crystal, symmetry, method, remark, result
Mn3SiS2F6, "C2, monoclinic", r2SCAN+U shifted to the HSE06 gap, -, onset of direct absorption at 1 per μm 4.35 eV; theoretical onset above band gap 0.33 eV; onset of direct absorption at 10 per μm 4.75 eV; direct absorption at 589 nm 0.00 per μm; efficiency of an ideal solar cell 0.5 μm thick by direct absorption 0.0 %
Re2Dy, "P6_3/mmc, hexagonal", DFT-r2SCAN, -, permittivity at 633 nm (ε1) -7.6; permittivity at 633 nm (ε2) 28
Ir2NbTiLa, "I-4m2, tetragonal", DFT-r2SCAN, -, volume 21 Å³ per atom
Rb2Ag4S3, C2/m, DFT-HSE06, -, theoretical band gap 0.9 eV
NpPm3K3S8, "R-3m, rhombohedral", DFT-HSE06, 4f levels left out, theoretical band gap 3.0 eV
BeBaBr4, "Pnna, orthorhombic", r2SCAN+rVV10, -, electron mass (along b) 1.1 m_e; electron mass (along c) 1.4 m_e; electron mass (along a) 1.7 m_e
CePbLi2Br8, "P-1, triclinic", DFT-HSE06, -, theoretical band gap 1.8 eV
Al3Au2Ba3, "Cmcm, orthorhombic", DFT-r2SCAN, -, interband ε2 (3 eV) 9.5; interband ε2 (5 eV) 4.6
Pd6ZnIn, P4/mmm, DFT-r2SCAN, -, permittivity at 633 nm (ε1) -9.9; permittivity at 633 nm (ε2) 24
RbSbSe2, "P-1, triclinic", r2SCAN+rVV10, -, electron mass (at 4° from b) 0.26 m_e; electron mass (at 5° from the normal to the ab plane) 3.9 m_e; electron mass (at 16° from the normal to the bc plane) 7.8 m_e
PbRb2Cl2F4, "I4/mmm, tetragonal", r2SCAN+rVV10, -, theoretical least direct gap 3.49 eV; theoretical band gap with spin-orbit coupling 3.42 eV
MnCs2Cl4F2, "I4/mmm, tetragonal", r2SCAN+U+rVV10, -, gap slope with pressure -78.6 meV/GPa; theoretical gap slope with log volume 1.23 eV; theoretical least direct gap slope with log volume 1.23 eV; log moment slope with log volume 0.09; hydrostatic bulk modulus 15.7 GPa
Pt4IrV5, "P4/mmm, tetragonal", DFT-r2SCAN, -, theoretical band gap 0.0 eV
LaSbO4, C2/c, DFT-r2SCAN, -, nearest neighbours (Sb–O) 1.92 Å; nearest neighbours (La–O) 2.38 Å
SnCo2Sc2, "Cmmm, orthorhombic", DFT-r2SCAN, -, log moment slope with log volume 1.20; hydrostatic bulk modulus 95.8 GPa
ScInSn, Cmcm, DFT-r2SCAN, "metallic, and in good metals electrons carry most of the heat", bulk over shear modulus 1.63; longitudinal sound speed 4.32 km/s; transverse sound speed 2.51 km/s; mean sound speed 2.78 km/s; Debye temperature 290 K; minimum lattice thermal conductivity 0.64 W/(m K)
Gd3LiSiS7, "P6_3, hexagonal", DFT-r2SCAN, -, hole mass (in the ab plane) 4.0 m_e; hole mass (along c) 0.77 m_e
CoAgNaBr4, "I-4, tetragonal", r2SCAN+U+rVV10, -, mean spins with what they induce (Co) 3 μB
NpCuF6, "P-1, triclinic", r2SCAN shifted to the HSE06 gap, -, refractive index at 589 nm (at 46° from a) 1.57; refractive index at 589 nm (at 17° from b) 1.64; refractive index at 589 nm (at 11° from c) 1.66
V2TiTe6, "P-1, triclinic", r2SCAN+rVV10, -, elastic constant (C11) 33.9 GPa; elastic constant (C12) 17.2 GPa; elastic constant (C13) 17.0 GPa; elastic constant (C22) 71.2 GPa; elastic constant (C23) 26.6 GPa; elastic constant (C33) 73.9 GPa
CaSi2, "P6_3mc, hexagonal", DFT-r2SCAN, -, reflectance (450 nm) 48 %; reflectance (550 nm) 41 %; reflectance (633 nm) 40 %; reflectance (650 nm) 40 %
Ti2Mn2RhIrGe2, P-4m2, DFT-r2SCAN, -, "electrons per atom (filled shells, Ti 3d) 2.9; band centre from the valence band top (filled shells, Ti 3d) -2.93 eV; electrons per atom (filled shells, Mn 3d) 6.1; band centre from the valence band top (filled shells, Mn 3d) -1.55 eV; electrons per atom (filled shells, Rh 4d) 8.3; band centre from the valence band top (filled shells, Rh 4d) -4.00 eV"
ordered Y3CTe0.5S1.5, "C2/m, monoclinic", DFT-r2SCAN, -, bulk modulus 89 GPa
Co5Ti4Sc, "P4/mmm, tetragonal", DFT-r2SCAN, -, absorption of a small sphere in water (400 to 700 nm) 8.1 μm²/μm³; absorption of a small sphere in water (700 to 1350 nm) 5.6 μm²/μm³